First-principles data

OH-terminated amorphous HfO2 (6.7 OH nm⁻²), surface Hf atom (bonded to 7 O; 3.1 Å below the adsorbate-free surface's top heavy atom) beside intact adsorbed TiF4, coverage 0.84 per nm² / r²SCAN ΔSCF on r²SCAN+rVV10 geometries (remark: its lab check passed, but had no case like this; one small patch, and a learned potential made the glass; partly dissociated, with a bond stretched by over 18%; its calibration, in a metal, may not carry over; a bond of the surface opens; less sure for a transition metal in a compound) / core-level Hf 4f7/2 binding energy (from the vacuum level of the adsorbate-free surface, calibrated to one measured line) 21.08 eV
B on W's site in amorphous WSi2, mean over sites / DFT-r2SCAN (remark: not checked against measurements; a learned potential made the glass; some hops differ from the host atom's; only 1 site gave a value; sites were chosen for an easy hop of the host's atom) / binding energy to a neighbouring W vacancy (positive if they attract) 0.41 eV / activation energy of the vacancy hop relative to W's own (barrier difference less binding) -0.77 eV